We ran WC on B2 Ho1 [#191] and found that its mean Fermi velocity is 0.513 10⁵ m/s and its largest spin moment on one atom is 3.781 μB.
When Al2 Bi1 O6 Sc1 [#121] is calculated with DFT-PBEsol, the calculated smallest direct gap is 2.603 eV.
When wurtzite AlSb is calculated with DFT-PBEsol, the bulk modulus is 54 GPa. Experiment gives AlSb (F-43m) a bulk modulus of 58.17 GPa.
We ran DFT-r2SCAN on K1 Nb1 O3 [#221] and found that its density is 4.682 g/cm³, its mean distance to the nearest neighbour is 2.164 Å, its lattice constant a is 3.997 Å and its mean distance from the K site to its 12 nearest neighbours is 2.826 Å. In experiments on K1 Nb1 O3 (Pm-3m), the density is 4.634 g/cm³ (cubic perovskite, calculated from crystal structure) and a = 4.018 Å (cubic perovskite).
We ran MACE-MPA-0 (machine-learned potential) on A7 Sb and found that its lowest optical phonon at the zone centre (negative if imaginary) is 123.8 cm⁻¹.
When Ag1 Co1 F6 Fe1 [#102] is calculated with PBE+U, the lattice constant a is 5.041 Å and the lattice constant c is 9.692 Å.
We ran DFT-PBE on a sheet of MnBr2 (+1% biaxial strain in its plane) (remark: without LO-TO splitting) and found that its highest zone-center phonon is 213 cm-1.
We ran PBE+U on Al2 Eu3 Ni6 [#229] and found that its magnetic moment is 1.96 μB/atom.
When a sheet of Cl2 Co1 is calculated with RPBE, the ionization potential is 6.36 eV.
When B1 YN is calculated with PET-MAD-S 1.6 (machine-learned potential) (remark: without LO-TO splitting), the highest zone-center phonon is 234 cm-1.
When a sheet of HfSnS2Te2 (-1.5% uniaxial strain in its plane, at right angles to a shortest lattice vector) is calculated with DFT-PBE (remark: doubtful), the work function is 5.22 eV.
When orthorhombic ZnGeN2 [Pna21] (+1.5% biaxial strain in the (001) plane) is calculated with DFT-PBEsol (remark: doubtful), the strain normal to the (001) plane is -0.721 %.